* NaLiAl2Te4 in I-4, pair: Li Na: a learned potential, in random cells that it relaxed and DFT didn't ordering energy E_ord calculated with an ML potential -3 meV per atom